| Compound | Space group | Case | Functional | Electron-phonon coupling constant λ | Electron mean free path at 300 K [nm] |
|---|---|---|---|---|---|
| Nb-Ir-Al compound Nb$_6$IrAl | No. 200 | fixed W$_6$IrAl cell | r²SCAN | 0.700 | 2.746 |
| VNbMo6 | Amm2 | - | r²SCAN | 0.265 | 16.73 |
| Ta$_2$VCN$_2$ | No. 40 | - | r²SCAN | 0.392 | 6.252 |
| Si$_2$GeAl | No. 8 | - | r²SCAN | 0.738 | 7.853 |
| NiSbSe | No. 31 | fixed CuSbSe cell | GGA-PBEsol | 0.366 | 6.111 |
| Ag-Cu-Zn compound AgCuZn$_2$ | No. 59 | - | GGA-PBEsol | 0.369 | 14.62 |
| ruthenium monosilicide | No. 62 | - | GGA-PBEsol | 0.373 | 4.203 |
| Ag-Al compound AgAl$_3$ | No. 11 | - | r²SCAN | 0.394 | 14.58 |
| Zr-Ag-In compound Zr$_6$AgIn | No. 200 | - | r²SCAN | 0.510 | 3.983 |
| Y-Mg-Al compound YMgAl | No. 74 | - | GGA-PBEsol | 0.395 | 4.870 |
| hafnium germanide Hf$_2$Ge | No. 140 | +4.5% [100] uniaxial strain, lateral dimensions fixed | r²SCAN | 0.349 | 8.878 |
| RuO2 | P42/mnm | +3% biaxial strain in the (110) plane, other dimensions held | r²SCAN | 0.501 | 5.184 |
| molybdenum silicide MoSi | No. 63 | - | r²SCAN | 0.244 | 8.690 |
| Ag-Cu-Al compound AgCuAl$_6$ | No. 65 | - | r²SCAN | 0.358 | 17.99 |
| Ta-Ti-W compound TaTiW | No. 74 | fixed ZrTiW cell | GGA-PBEsol | 0.445 | 3.052 |
| iridium silicide IrSi$_2$ | No. 64 | - | r²SCAN | 0.272 | 13.77 |
| ordered W$_{0.375}$Mo$_{0.625}$ | No. 69 | - | r²SCAN | 0.351 | 14.78 |
| Ti-Mo-Ru compound TiMo$_2$Ru | No. 71 | - | r²SCAN | 0.432 | 8.968 |
| ZrNi4Sn | F-43m | - | r²SCAN | 0.429 | 4.386 |
| vanadium molybdenum phosphide VMoP$_2$ | No. 26 | (2,2) superlattice | r²SCAN | 0.273 | 6.756 |
| Ti$_2$CGe MAX phase | No. 194 | +1% equibiaxial strain in (10$\bar{1}$0) | r²SCAN | 0.380 | 7.014 |
| Zr-Ta-Mo compound ZrTaMo$_2$ | No. 225 | fixed ZrTaNb$_2$ cell | GGA-PBEsol | 0.844 | 3.861 |
| Sc$_4$CS$_3$ | No. 65 | - | r²SCAN | 0.299 | 7.867 |
| zirconium molybdenum nitride ZrMoN | No. 31 | fixed TiMoN cell | GGA-PBEsol | 0.428 | 6.155 |